Calculated properties

Compound; Space group; Case; Method; Remark; Result
aqueous [Sn(OH)(H2O)3]⁺ ion; -; disphenoidal geometry, multiplicity 1; B3LYP-D4/C-PCM with 12 explicit outer waters; -; "mean bond length from Sn to hydroxide 2.110 Å; mean bond length from Sn to water 2.434 Å; mean number of hydrogen bonds donated to the outer waters 6; mean number of hydrogen bonds accepted from the outer waters 3"
organosilicate glass (SiCOH) with CH3/Si = 2/3 (Si27C18O45H54 model); -; reaction Si-O + NH3 → Si-NH2 + H-O of one molecule with one Si-O bond, scission of a representative 1.63 Å bond, with 3 O and 1 C around the attacked silicon and 2 Si subtending 148° at the leaving oxygen; r²SCAN on r²SCAN+rVV10 geometries; "the same calculation in r2SCAN+rVV10 missed its lab check on reaction energies; the glass is a bond-switching model"; reaction energy (from the free gas and the empty glass, negative if favourable) 0.81 eV
titanium trialuminide; I4/mmm; B diffusing interstitially; PBEsol on rescaled r²SCAN geometries; not checked against measurements; "migration barrier for diffusion within the (001) plane (without zero-point energy) 1.32 eV; migration barrier for diffusion within the (001) plane (with zero-point energy from r2SCAN) 1.28 eV"
clean Rh(111); -; "Co atom (in C2CoNO3; bonded to N and 2 C, and to 3 Rh of the surface) of reacted Co(CO)3(NO) (split into C2CoNO3 (on Rh) and CO (on Rh)), 1.01 nm⁻² coverage"; r²SCAN ΔSCF on r²SCAN+rVV10 geometries; "its lab check passed, but had no case like this; its calibration, in a metal, may not carry over; other products may be lower; less sure for a transition metal in a compound"; core-level Co 2p3/2 binding energy (from the Fermi level, calibrated to one measured line) 779.05 eV
amorphous In-Ga-Zn oxide (In:Ga:Zn = 2:1:1); -; O atom (bonded to 2 In and 1 Ga at 1.83 to 2.21 Å), defect-free, quenched sample 5; HSE06 on r²SCAN geometries; "such values missed their lab check; a learned potential made the glass"; quadrupole coupling C_Q of ¹⁷O 5.29 MHz
gaseous SiHCl; -; name: chlorosilylene; ωB97M-V//ωB97X-D3(BJ); -; "vertical ionization energy 9.45 eV; adiabatic ionization energy 9.13 eV; adiabatic electron affinity 1.05 eV"
aluminum- and chlorine-doped TiO2 of the α-PbO2 type (1 Al in place of titanium and 1 Cl in place of oxygen in 16 formula units); -; lowest-energy configuration found, zero stress; LDA; "the same calculation in r2SCAN+rVV10 missed its lab check; the rutile cell can't hold a distortion that may lower it; these methods wrongly put other TiO2 phases below rutile; the α-PbO2-type cell's phonons weren't tested"; energy relative to the rutile phase -5.4 meV per formula unit
near-interfacial V_O in an amorphous HfO2/In3GaZn2O8 bilayer, both layers amorphous; -; in the amorphous In3GaZn2O8, 0.5 Å away from interface 2; HISS; "one site in one model; one charge is only metastable; the glass itself may hold the carrier; the defect moves or rebonds away from this site; a lower structure may be missing; the same calculation in HSE06 missed its lab check"; transition level above valence band of amorphous In3GaZn2O8 (+2/0) 3.71 eV
an O vacancy in a stack of monoclinic ZrO2(010) between TiN(001) electrodes; -; 2.0 Å from the electrode's outer plane at interface 1, at a site bonded to 1 Ti + 2 Zr, 9.2×10¹³ per cm²; LAK; "one site in one model; only its sign was checked against measurements"; shift of the electron barrier (positive if the effective work function rises) -0.05 eV
dimolybdenum nitride; I4_1/amd; free-standing 0.64 nm thick (100) film, 3 ML, T = 300 K, I ∥ [001]; PBEsol on rescaled r²SCAN geometries; not checked against measurements; "ballistic conductance per width (Fermi level shifted by -0.2 eV) 3.88 G₀/nm; ballistic conductance per width (Fermi level shifted by -0.1 eV) 4.07 G₀/nm; ballistic conductance per width (Fermi level shifted by +0.1 eV) 3.64 G₀/nm; ballistic conductance per width (Fermi level shifted by +0.2 eV) 5.60 G₀/nm"
the gas-phase dissociative ionization e⁻ + AlH2(NMe3) → AlH(NMe3) + H⁺ + 2 e⁻; -; -; B2GP-PLYP-D3(BJ)//ωB97X-D3(BJ); not checked against measurements; thermochemical threshold energy at 0 K 16.09 eV
gaseous Si(tBu)F3; -; name: (tert-butyl)trifluorosilane; B2GP-PLYP-D3(BJ)//ωB97X-D3(BJ); "the ion is at best metastable; a dipole-bound anion wouldn't show in this basis"; adiabatic electron affinity -0.93 eV
one V atom adsorbed on free-standing monolayer graphene with a pentagon-heptagon grain boundary of tilt angle 21.8°; -; as adsorbed; r²SCAN+rVV10; -; "Bader charge of V 1.12 e; Hirshfeld moment of V 2.93 μB; net spin moment 3 μB; shortest V-C distance 2.21 Å"
an isolated pair of neutral Br and Mo atoms; -; lowest electronic state found, spin-unrestricted; scalar-relativistic ωB97M-V; unlike r2SCAN's; "net number of unpaired spins (0.3 Å apart) 1; net number of unpaired spins (1.5 Å apart) 3; net number of unpaired spins (1.6 Å apart) 3"
am-InGaZnO4 with a surface OH concentration of 6.9 per nm²; -; "surface O atom (bonded to H and Ga, and to Ti of the adsorbate; 0.9 Å below the adsorbate-free surface's top heavy atom) beside intact adsorbed Ti(NMe2)4, 0.86 nm⁻² coverage"; r²SCAN+rVV10; "one small patch, and a learned potential made the glass; the surface is metastable, as it has a lower form"; "bond length O-H 0.96 Å; bond length O-Ga 1.97 Å; bond length O-Ti (to the adsorbate) 2.07 Å"
CH3N(C)CH2CH2N(CH)CH3* dissociation into CH3N(C)CH2CH2NCH3* and CH* on the Al/Ni-terminated NiAl(110) surface; -; -; harmonic transition-state theory on rev-vdW-DF2; this method missed its lab check on barriers; "log10 of the forward rate constant in s⁻¹ (200 °C) 6.4; log10 of the forward rate constant in s⁻¹ (300 °C) 7.6; log10 of the forward rate constant in s⁻¹ (400 °C) 8.5; log10 of the backward rate constant in s⁻¹ (300 °C, per site at unit coverages) 5.8"
the reaction cyclo[CH(O)CHCHCHCHCH]* + O* → cyclo[CCHCH(O)CHCHCH]* + OH* on Ru(0001); -; -; harmonic transition-state theory on optB88-vdW//rev-vdW-DF2; the same calculation in rev-vdW-DF2 missed its lab check on barriers; "log10 of the forward rate constant in s⁻¹ (200 °C, per site at unit coverages) -5.1; log10 of the forward rate constant in s⁻¹ (300 °C, per site at unit coverages) -1.9; log10 of the forward rate constant in s⁻¹ (400 °C, per site at unit coverages) 0.3; log10 of the backward rate constant in s⁻¹ (300 °C, per site at unit coverages) 6.7"
a single Si adatom on Ti(0001); -; -; PBEsol; the program warned about an electronic state; "distance to the nearest Ti atom (at its lowest site) 2.45 Å; height above the clean surface's outermost atom (at its lowest site) 1.54 Å; magnitude of its Hirshfeld spin moment (at its lowest site) 0.01 μB"
AsH3 adsorbed on hydroxylated monoclinic ZrO2(-111), with 4.5 bridging OH per nm²; -; coverage 0.75 per nm², intact; r²SCAN+rVV10; -; "deformation energy of the surface 0.05 eV; deformation energy of the adsorbate 0.02 eV; interaction energy of the deformed adsorbate and surface -0.60 eV; nonlocal dispersion term of the adsorption energy -0.21 eV; zero-point energy change on adsorption 0.05 eV; highest harmonic wavenumber of the adsorbate 2248 cm-1"
the third transition state in the aqueous cleavage of the Ge-O bond of Ge(OH)3-OSiH3 (a cluster model of SiGe's oxide) by HF with H3O⁺; -; "3 further explicit waters, etchant at 1 mol/L, its parts already together, associative path; at this point: Ge-O breaks"; ωB97M-V/SMD//B3LYP-D4; -; "Ge-O Wiberg bond order (bond to the leaving group) 0.09; intrinsic atomic orbital charge on the central Ge 1.84 e; intrinsic atomic orbital charge on the leaving O -0.89 e"
clean MgO(100); -; reaction Mg* + 2 CF3COOH(g) → Mg vacancy holding 2 H + Mg(CF3COO)2(g) at a top Mg atom (originally bonded to 5 O), 1.41 nm² supercell; rev-vdW-DF2//r²SCAN+rVV10; r2SCAN+rVV10 missed its lab check on which materials etch; overall reaction energy per atom removed 0.53 eV
Ta-terminated rock-salt TaN(111) / bcc W(110) junction; -; from bottom to top, interface supercell of 5:6 surface cells, strain no more than 1%, close-packed rows 19° off those of the crystal before; RPBE; "the same calculation in r2SCAN missed its lab check; an idealized interface"; work of adhesion (between the lower TaN and the upper W) 4.86 J/m²
adsorbed CHCHCHCHCHO on Mo(110); -; -; optB88-vdW//rev-vdW-DF2; the same calculation in rev-vdW-DF2 missed its lab check; formation energy (against CH4(g), H2O(g) and H2(g)) 2.96 eV
monoclinic (P21/c) ZrO2 with B on 12.5% of the cation sites and compensating vacancies on 3.12% of the O sites; -; stress-free, one quasi-random Zr28B4O62 cell; r²SCAN+rVV10; -; "mean static permittivity (at fixed strain) 17.4; lowest principal static permittivity (at fixed strain) 15.2; middle principal static permittivity (at fixed strain) 17.9; highest principal static permittivity (at fixed strain) 19.0"
amorphous Al2O3 with 7.2 OH per nm²; -; reaction O-H* + SnCl4 → O-SnCl3* + HCl, 1.11 nm² cell; r²SCAN+rVV10; "not checked against measurements; one patch of a glass that a learned potential made; other bonds change too; the slab has a lower form"; reaction energy (from the separated reactants to the separated products) -0.41 eV
reaction NiCp(NO)* + O* → Ni(cyclo[CCHCHCHCH])(NO)* + OH* on Ni(111); -; -; optB88-vdW//rev-vdW-DF2; "this method puts whole depositions too far uphill; a ligand is bound by another atom than usual"; reaction energy (each species adsorbed separately) -0.22 eV
monoclinic (P21/c) Hf0.5Zr0.5O2 with Gd on 3.12% of the cation sites, Ga on 3.12% of the cation sites and compensating vacancies on 1.56% of the O sites; -; stress-free, one quasi-random Hf15Zr15GdGaO63 cell; LDA; not checked against measurements; mean optical permittivity 5.08
Rh5Y; P6/mmm; -; LAK; "not checked against measurements; the lattice has imaginary phonons at 295 K in one or more functionals"; "ballistic conductance per area (across the (0001) plane) 1.15 ×10¹⁵ S/m²; ballistic conductance per area (across the (10-10) plane) 0.858 ×10¹⁵ S/m²; ballistic conductance per area (across the (11-20) plane) 0.895 ×10¹⁵ S/m²; ballistic conductance per area (across the (10-11) plane) 1.11 ×10¹⁵ S/m²; ballistic conductance per area (mean over all planes) 1.03 ×10¹⁵ S/m²"
surface reaction CHNH* → HCN* + H* on the Si-terminated IrSi(011) surface (axes b < a < c); -; -; harmonic transition-state theory on rev-vdW-DF2; this method missed its lab check on barriers; "log10 of the forward rate constant in s⁻¹ (200 °C) -2.5; log10 of the forward rate constant in s⁻¹ (300 °C) 0.3; log10 of the forward rate constant in s⁻¹ (400 °C) 2.2; log10 of the backward rate constant in s⁻¹ (300 °C, per site at unit coverages) 4.9"
non-crystalline In-Ga oxide of metal composition In:Ga = 1:1; -; O atom (bonded to 1 In and 2 Ga at 1.83 to 2.16 Å), quenched, defect-free, sample ID 4; r2SCAN; "such values missed their lab check; a learned potential made the glass"; "quadrupole coupling C_Q of ¹⁷O 5.84 MHz; field-gradient asymmetry η 0.31"
amorphous HfO2 film surface with an areal OH density of 6.7/nm²; -; "reaction O-H* + Hf(NMe2)4 → O-Hf(NMe2)3* + HNMe2 (Hf(NMe2)4 = tetrakis(dimethylamido)hafnium) at a full inhibitor layer of hexamethyldisilazane (bound by SiMe3(NHSiMe3) + H* → SiC3H9* + SiC3H11N; 2.5 per nm²), cell footprint 1.19 nm², gas pressure set to 10 Pa"; transition-state theory on rev-vdW-DF2//r²SCAN+rVV10; "not checked against measurements; a surface atom is drawn up, over an unknown barrier; one patch of a glass that a learned potential made; the top may be a constrained point on the way into the layer; with estimated vibrations"; "log10 of the net rate per site in s⁻¹, ignoring competing reactions (150 °C) -16.3; log10 of the net rate per site in s⁻¹, ignoring competing reactions (250 °C) -14.2; log10 of the net rate per site in s⁻¹, ignoring competing reactions (350 °C) -12.8"
isolated Sc⁰–La⁰ atom pair; -; lowest-energy state found, with respect to the isolated atoms; scalar-relativistic Hartree-Fock; not checked against measurements; "interaction energy (1.3 Å apart) 57.74 eV; interaction energy (1.4 Å apart) 40.64 eV; interaction energy (1.5 Å apart) 28.80 eV; interaction energy (1.6 Å apart) 20.42 eV; interaction energy (1.8 Å apart) 10.28 eV; interaction energy (2 Å apart) 5.259 eV"